First-principles data

r²SCAN gives Cu5Zn3 (space group P4/mmm) an absorption of a small sphere in water (400 to 700 nm) of 35 μm²/μm³ and an absorption of a small sphere in water (700 to 1350 nm) of 0.44 μm²/μm³. r²SCAN gives MgIr (space group Pm-3m) an absorption of a small sphere in water (400 to 700 nm) of 28 μm²/μm³ and an absorption of a small sphere in water (700 to 1350 nm) of 2.3 μm²/μm³. r²SCAN gives RhZn2Ga (space group P63/mmc, #194) an absorption of a small sphere in water (400 to 700 nm) of 18 μm²/μm³ and an absorption of a small sphere in water (700 to 1350 nm) of 8.1 μm²/μm³. r2SCAN+rVV10 predicts that Ni5GaTe2 (space group I4/mmm, #139) has an absorption of a small sphere in water (400 to 700 nm) of 22 μm²/μm³ and an absorption of a small sphere in water (700 to 1350 nm) of 3.6 μm²/μm³. r²SCAN gives Mg2Ni12P7 (space group P-6) an absorption of a small sphere in water (400 to 700 nm) of 20 μm²/μm³ and an absorption of a small sphere in water (700 to 1350 nm) of 6.5 μm²/μm³. r²SCAN predicts that Cu3SiO4 (space group I-42m) has an absorption of a small sphere in water (400 to 700 nm) of 4.9 μm²/μm³ and an absorption of a small sphere in water (700 to 1350 nm) of 12 μm²/μm³. r²SCAN gives Y4Ni2InSn4 (space group C2/m) an absorption of a small sphere in water (400 to 700 nm) of 14 μm²/μm³ and an absorption of a small sphere in water (700 to 1350 nm) of 5.1 μm²/μm³. r²SCAN predicts that Ca2IrCu (space group P4/mmm, #123) has an absorption of a small sphere in water (400 to 700 nm) of 30 μm²/μm³ and an absorption of a small sphere in water (700 to 1350 nm) of 3.8 μm²/μm³.